Computed values

trigonal In₃AlP₂Sb₂ (P3m1, #156), +0.5% (101̄0) biaxial strain; GGA-PBEsol; E(ε) − E(0): 0.377 meV atom⁻¹; average in-plane stress (tensile positive): 0.472 GPa
NbPSe (P4/nmm); GGA-PBEsol; density ρ: 6.380 g/cm3; ⟨d_NN⟩: 2.553 angstrom; unit cell dimension a: 3.399 angstrom; c-axis length: 9.140 angstrom; average distance from the Nb site to its 9 nearest neighbors: 2.713 angstrom
trigonal ordered Hf₀.₅Ti₂.₅C₂ (P3m1, #156), at a pressure of 16 GPa; r2SCAN meta-GGA; volume change: -8.667 %
trigonal LuCuP₂Se₆ (P3̄1c, #163); MVS; computed bandgap: 1.27 eV
tetragonal Mn₂AgSnTe₄ (I4̄2m, #121); MACE-MPA-0 (machine-learned potential) (remark: without LO-TO splitting); maximum zone-center phonon frequency (no LO-TO splitting): 164 cm-1
orthorhombic SrNbNO₂ (Ima2, #46); HSE06 hybrid DFT; longest O–neighbour distance in the first coordination sphere: 2.011 angstrom
orthorhombic InCuO (Cmme, #67); GGA-PBEsol; unit cell dimension a: 5.946 angstrom; cell length b: 8.509 angstrom; c-axis length: 4.037 angstrom; density ρ: 6.321 g/cm3; ⟨d_NN⟩: 1.992 angstrom; shortest O–neighbor distance in the first coordination shell: 1.819 angstrom
tetragonal FeMn₅ (P4/mmm, #123); PBEsol+DMFT; computed bandgap: 0.00 eV
rhombohedral AgPt₇ (R3̄m, #166), at a pressure of 2.5 GPa; EAM (force field); average volume per atom: 15.0 Å3/atom
monoclinic La₂Pd₃PtAgGa₃ (Cm, #8), -1% (001) biaxial strain; GGA-PBEsol; unit cell dimension a: 8.093 angstrom; cell length b: 8.154 angstrom; c-axis length: 12.28 angstrom; density ρ: 9.629 g/cm3; ⟨d_NN⟩: 2.657 angstrom; shortest Pt–neighbor distance in the first coordination shell: 2.503 angstrom
monoclinic ZnSiPBi (Cc, #9); DSH; computed bandgap: 0.90 eV
tetragonal Pb₄HgS₅ (I4, #79); HSE06 hybrid DFT; computed bandgap: 1.03 eV
tetragonal Sc₄YN₅ (I4/m, #87); r2SCAN meta-GGA; average volume per atom: 12.1 Å3/atom
cubic MnFe₇ (Im3̄m, #229); HSE06 hybrid DFT; computed bandgap: 0.00 eV
tetragonal KNaPo (P4/nmm, #129); WC; median optical transition energy: 3.960 eV
trigonal ordered Si₀.₅Ge₀.₅ (P3m1, #156); PET-MAD-S 1.6 (machine-learned potential); average volume per atom: 21.4 Å3/atom
tetragonal CdPb₄S₃Se₂ (I4/mmm, #139); LAK; average volume per atom: 28.7 Å3/atom
tetragonal ordered PbS₀.₂Se₀.₈ (I4/m, #87); DFT-LDA (remark: doubtful: it includes the strain energy of another functional's geometry); enthalpy of formation: -0.54 eV/atom
monoclinic ferric iodide (FeI₃) (C2/m, #12); rVV10; magnetic moment per atom: 0.25 μB per atom
rhombohedral ScZn₂SbO₆ (R3, #146); optB88-vdW; average volume per atom: 11.5 Å3/atom
monoclinic MnSnS₄ (P2/m, #10), ferromagnetic (001) sheets with alternating magnetization; BEEF-vdW; highest spin moment of any atom: 3.002 μB
trigonal CaCu₂AsSb (P3m1, #156); r2SCAN meta-GGA; enthalpy of formation: -0.44 eV/atom
monoclinic RbCo₃O₆ (C2/m, #12); GGA-PBEsol; N(E) within ~0.2 eV of E_F: 0.674 states/eV per atom; spin polarization ratio near the Fermi energy: -89.47 %; highest spin moment of any atom: 0.542 μB
tetragonal PbZnS₂ (P4/mmm, #123); MACE-MPA-0 (machine-learned potential); elastic tensor component C44: 21.98 GPa; ν_VRH: 0.310; longitudinal acoustic velocity (polycrystalline average): 3.902 km/s; v_t (polycrystal): 2.048 km/s; Debye temperature Θ_D from the average sound velocity: 242.4 K